Simulation summary

| formula | symmetry | theory | volume [Å³/atom] |
|---|---|---|---|
| Ag3Ga3S3Te2Se | P31m | rVV10 | 24.7 |